δ′-Ti2N [I41/amd], -3% biaxial strain in the (100) plane / PET-OMAD-S (machine-learned potential) / lowest zone-center optical phonon frequency (negative if imaginary): 217.4 cm-1
TaNb2AsBi2 [Imm2] / r2SCAN / lowest zone-center optical phonon frequency (negative if imaginary): 29.06 cm-1
BaCu2GaS4 [I-42m] / PET-OMAD-S (machine-learned potential) / lowest zone-center optical phonon frequency (negative if imaginary): 58.03 cm-1
molybdenum triboride (MoB3) [R-3m] / PBEsol / lowest zone-center optical phonon frequency (negative if imaginary): 254.8 cm-1
indium(III) sulfide (In2S3) [C2/m] / MACE-MPA-0+D3(BJ) (machine-learned potential) / lowest zone-center optical phonon frequency (negative if imaginary): 27.31 cm-1
SrRu2O6 [P-31m] / PBEsol / lowest zone-center optical phonon frequency (negative if imaginary): 106.6 cm-1
Ga2AlB2N5 [R3m] / PBEsol / lowest zone-center optical phonon frequency (negative if imaginary): 98.32 cm-1 / relative permittivity εr (electronic contribution, averaged over directions): 5.309 / zero-frequency electronic refractive index (directional average): 2.304 / refractive index difference ne − no: -0.002
Ag6In [C2/m], on the lattice of Ag6Al / r2SCAN / lowest zone-center optical phonon frequency (negative if imaginary): 77.25 cm-1
CaSbO2Cl [P2_1/m], -1% biaxial strain parallel to (001) / r2SCAN / lowest zone-center optical phonon frequency (negative if imaginary): 89.14 cm-1 / relative permittivity εr (electronic contribution, averaged over directions): 3.679 / zero-frequency electronic refractive index (directional average): 1.918
ZrZnAl2 [P4/mmm] / r2SCAN / lowest zone-center optical phonon frequency (negative if imaginary): 136.2 cm-1
Sn2Ge3 [R3m] / r2SCAN (remark: metallic, and in good metals electrons carry most of the heat; the lattice part leaves out scattering by electrons, so may be too high) / lowest zone-center optical phonon frequency (negative if imaginary): 35.50 cm-1 / mean κ_lat (T = 300 K): 21.52 W m-1 K-1 / in-plane (⊥ c) lattice thermal conductivity at 300 K: 23.87 W m-1 K-1 / average lattice thermal conductivity of the isotopically pure crystal at 300 K: 23.29 W m-1 K-1
In3Al2P4N [R3m] / PET-MAD-S 1.6 (machine-learned potential) / lowest zone-center optical phonon frequency (negative if imaginary): -39.63 cm-1
hexagonal iron germanide [P6/mmm], -3.6% uniaxial strain parallel to [1-100] / PET-OMat-S (machine-learned potential) / lowest zone-center optical phonon frequency (negative if imaginary): 139.2 cm-1
Mo3Co [Pm-3n], in the Mo3Al lattice / r2SCAN (remark: doubtful) / lowest zone-center optical phonon frequency (negative if imaginary): 114.9 cm-1
ZnHg4SSe4 [Imm2] / Stillinger-Weber (force field) / lowest zone-center optical phonon frequency (negative if imaginary): 38.53 cm-1
nickel(II) telluride (NiTe) [R-3m], +2% uniaxial strain parallel to [1-100] / HSE06+D3(BJ) / lowest zone-center optical phonon frequency (negative if imaginary): 90.62 cm-1
stannite Cu2HgSnS4, -0.75% biaxial strain parallel to (001) / r2SCAN / lowest zone-center optical phonon frequency (negative if imaginary): 44.44 cm-1
CuZn2Al [Pmm2] / PBEsol / lowest zone-center optical phonon frequency (negative if imaginary): 102.5 cm-1 / EPC constant λ: 0.284 / conduction-electron mean free path at 300 K: 17.41 nm
LiAg2BiCl6 [R3] / PBEsol / lowest zone-center optical phonon frequency (negative if imaginary): 35.48 cm-1 / relative permittivity εr (electronic contribution, averaged over directions): 4.414 / zero-frequency electronic refractive index (directional average): 2.101 / refractive index difference ne − no: -0.053
Tl2TeCl2Br4 [I4/m] / PBEsol / lowest zone-center optical phonon frequency (negative if imaginary): -28.38 cm-1 / relative permittivity εr (electronic contribution, averaged over directions): 5.274 / zero-frequency electronic refractive index (directional average): 2.296
CaGa2SiN4 [I-42m], 3 GPa / PBEsol / lowest zone-center optical phonon frequency (negative if imaginary): 193.6 cm-1 / relative permittivity εr (electronic contribution, averaged over directions): 5.852 / zero-frequency electronic refractive index (directional average): 2.419 / refractive index difference ne − no: -0.054
TiRuFeGe [F-43m] / HSE06 / lowest zone-center optical phonon frequency (negative if imaginary): 228.5 cm-1
hafnium diantimonide (HfSb2) [P4/nmm], under +2.25% shear between [110] and [001] / PET-OMAD-S (machine-learned potential) / lowest zone-center optical phonon frequency (negative if imaginary): 67.97 cm-1
CaPtCu2 [R3m], in the CaNiCu2 lattice / PBEsol / lowest zone-center optical phonon frequency (negative if imaginary): 86.65 cm-1